Simulation summary

| compound | case | theory | remark | shortest bond length Mg-C [Å] | longest bond length Mg-C [Å] | bond length Mg-Ge (to the surface) [Å] | height above the adsorbate-free surface's top heavy atom [Å] |
|---|---|---|---|---|---|---|---|
| bare Ge(100), with buckled dimers (p(2×2)) | Mg atom (bonded to 7 C, and to Ge of the surface) of intact adsorbed MgCp2, coverage 0.78 per nm² | r2SCAN+rVV10 | partly dissociated, with a bond stretched by over 18% | 2.30 | 2.52 | 2.57 | 2.2 |